Simulation summary

## Sr₂BiMnS₅ (space group Cmc2₁), at 300 K
DFT-r2SCAN results
frequency below which heat is carried in 100 nm grains (50%): 41 cm-1
frequency below which heat is carried in 100 nm grains (90%): 124 cm-1